{"compound": "product complex of the gas-phase protolysis Ir(acac)(CO)2 + N2H4 → Ir(NH2NH)(CO)2 + Hacac", "system": "singlet; Hacac: acetylacetone (enol), acac: acetylacetonate", "method": "ωB97M-V//ωB97X-D3(BJ)", "remark": "not checked against measurements", "enthalpy at 298 K relative to the separated reactants [kJ/mol]": 37.0}
{"compound": "reactant adduct of the vapor-phase abstraction step Ti(CH₃)Cl₃ + H → Ti(CH₃)Cl₂ + HCl", "system": "total electron spin 1/2", "method": "r2SCAN-D4//ωB97X-D3(BJ)", "remark": "not checked against measurements", "enthalpy at 298 K relative to the separated reactants [kJ/mol]": -3.9}
{"compound": "exit-channel complex of the gas-phase Al(CH₃)₂Cl + AlI₃ → Al(CH₃)ClI + Al(CH₃)I₂ ligand exchange", "system": "multiplicity: singlet", "method": "PBE0-D3(BJ)//ωB97X-D3(BJ)", "remark": "not checked against measurements", "enthalpy at 298 K relative to the separated reactants [kJ/mol]": -132.4}
{"compound": "the reactant complex of the gas-phase ligand exchange MoO2F2 + AlI3 → MoO2FI + AlFI2", "system": "singlet", "method": "PBE0-D3(BJ)//ωB97X-D3(BJ)", "remark": "not checked against measurements", "enthalpy at 298 K relative to the separated reactants [kJ/mol]": -96.5}
{"compound": "Al(CH₃)₃···Si(OH)(OSiH₃)₃ reactant complex on the gas-phase pathway to Al(CH₃)₂(OH) + Si(CH₃)(OSiH₃)₃", "system": "singlet; second reactant: a molecular model of a lone silanol; surface modeled: silica", "method": "PW6B95-D3(BJ)//ωB97X-D3(BJ)", "remark": "not checked against measurements", "enthalpy at 298 K relative to the separated reactants [kJ/mol]": -77.4}
{"compound": "intermediate minimum on the potential energy surface for the gas-phase oxidative addition Ru(CH₂CHCH₂)₂ + H₂ → RuH₂(CH₂CHCH₂)₂", "system": "singlet state, after bond formation but before bond cleavage", "method": "ωB97M-V//ωB97X-D3(BJ)", "remark": "not checked against measurements", "enthalpy at 298 K relative to the separated reactants [kJ/mol]": -67.2}
{"compound": "reactant complex of the gas-phase abstraction MoO2(acac)2 + H → MoO2(CH3C(O)CHC(CH2)O)(acac) + H2", "system": "doublet; acac: acetylacetonate", "method": "PBE0-D3(BJ)//ωB97X-D3(BJ)", "remark": "not checked against measurements", "enthalpy at 298 K relative to the separated reactants [kJ/mol]": -2.0}
{"compound": "TiCl₄·(CH₃)₃CNH₂ adduct preceding gas-phase protolysis to Ti((CH₃)₃CNH)Cl₃ and HCl", "system": "multiplicity: singlet", "method": "PBE0-D3(BJ)//ωB97X-D3(BJ)", "remark": "not checked against measurements", "enthalpy at 298 K relative to the separated reactants [kJ/mol]": -68.0}
{"compound": "the reactant complex of the gas-phase abstraction RhCl(CO)2 + SiH3 → Rh(CO)2 + SiH3Cl", "system": "doublet", "method": "PW6B95-D3(BJ)//ωB97X-D3(BJ)", "remark": "not checked against measurements", "enthalpy at 298 K relative to the separated reactants [kJ/mol]": -169.9}
{"compound": "intermediate species in the vapor-phase ligand exchange of NiCl₂ with AlH₃ producing NiHCl and AlH₂Cl", "system": "triplet state, old and new bonds both present", "method": "r2SCAN-D4//ωB97X-D3(BJ)", "remark": "not checked against measurements", "enthalpy at 298 K relative to the separated reactants [kJ/mol]": -192.5}
{"compound": "product complex for the gas-phase silylation reaction AlH(CH₃)₂ + Si₂Cl₆ → Al(SiCl₃)(CH₃)₂ + SiHCl₃", "system": "multiplicity: singlet", "method": "r2SCAN-D4//ωB97X-D3(BJ)", "remark": "not checked against measurements", "enthalpy at 298 K relative to the separated reactants [kJ/mol]": -51.3}
{"compound": "product complex of the gas-phase silylation Ru(C2H5)Cp(CO)2 + SiH4 → Ru(C2H5)(SiH3)(CO)2 + CpH", "system": "multiplicity: singlet", "method": "r2SCAN-D4//ωB97X-D3(BJ)", "remark": "not checked against measurements", "enthalpy at 298 K relative to the separated reactants [kJ/mol]": 55.5}